First-principles data

PBEsol gives Br1 I3 Li4 (space group #221) (remark: doubtful: the cell and its end members may not have kept one structure) a formation energy referenced to the Fm3̄m phases of LiBr and LiI of 18.33 meV atom⁻¹.